[PW91] Al3NAs2 (I-4m2): C33 = 110.8 GPa, C44 = 55.53 GPa, Poisson's ratio from the Hill-averaged bulk and shear moduli = 0.269, theoretical Vickers hardness (Hv, empirical model) = 7.202 GPa, polycrystalline longitudinal sound velocity = 6.413 km/s, vt (polycrystal) = 3.606 km/s
[GGA-PBEsol] Ba3SeTe2 (P-6m2): C33 = 64.99 GPa, C44 = 20.99 GPa